Computed values

crystal & space group & system & functional & remark & result \\
\hline
tetragonal In5 Rh2 Zn1 & P42/m & - & r2SCAN meta-GGA & - & near-Fermi-level density of states (DOS, window half-width ≈ 0.4 eV) 0.312 states/eV per atom \\
orthorhombic Ag3 F6 K1 & Cmmm & - & r2SCAN meta-GGA & - & near-Fermi-level density of states (DOS, window half-width ≈ 0.4 eV) 0.406 states/eV per atom \\
tetragonal Ge2 Pr1 Ru2 & I4/mmm & - & r2SCAN meta-GGA & - & near-Fermi-level density of states (DOS, window half-width ≈ 0.4 eV) 1.018 states/eV per atom; spin polarization near the Fermi level 52.87 %; largest single-site spin moment (m_max) 2.187 Bohr magnetons \\
cubic Al7 Ni1 & Fm-3m & Co-on-Ni substitution, 1-in-4 replacement & HSE06 hybrid DFT & doubtful & near-Fermi-level density of states (DOS, window half-width ≈ 0.4 eV) 0.367 states/eV per atom \\
monoclinic Pd1 Ta1 Te2 & P21/c & - & DFT-LDA & - & near-Fermi-level density of states (DOS, window half-width ≈ 0.4 eV) 0.427 states/eV per atom \\
tetragonal Mo1 Pt7 & I4/mmm & neutral Pt vacancy (next to 12 Pt), supercell size: 40 atoms & LDA (VWN) & - & near-Fermi-level density of states (DOS, window half-width ≈ 0.4 eV) 1.161 states/eV per atom \\
cubic Al1 Fe2 Ge1 & Fm-3m & Cr-on-Fe substitution, 1-in-16 replacement & DFT (PBEsol) & - & near-Fermi-level density of states (DOS, window half-width ≈ 0.4 eV) 0.814 states/eV per atom; spin polarization near the Fermi level -3.23 %; largest single-site spin moment (m_max) 2.063 Bohr magnetons \\
rhombohedral Al1 Ga3 N1 P3 & R3m & neutral Ga vacancy (next to 1 Ga and 3 N), supercell size: 32 atoms & optPBE-vdW & - & near-Fermi-level density of states (DOS, window half-width ≈ 0.4 eV) 0.141 states/eV per atom \\
PtPd3Ni4Si8 & Pm & neutral Si vacancy (site 5 of 6), 32-atom cell & HSE06 hybrid DFT & - & near-Fermi-level density of states (DOS, window half-width ≈ 0.4 eV) 0.193 states/eV per atom \\
1T-TiTe2 & P-3m1 & Bi-on-Ti substitution, 1-in-9 replacement & DFT-LDA & - & near-Fermi-level density of states (DOS, window half-width ≈ 0.4 eV) 0.532 states/eV per atom \\
Mg5Al9 & R-3m & - & HISS & - & near-Fermi-level density of states (DOS, window half-width ≈ 0.4 eV) 0.350 states/eV per atom \\
hexagonal Ga1 In2 Mg6 & P-62m & Cd-on-In substitution, 1-in-6 replacement & HSE06 hybrid DFT & doubtful & near-Fermi-level density of states (DOS, window half-width ≈ 0.4 eV) 0.271 states/eV per atom \\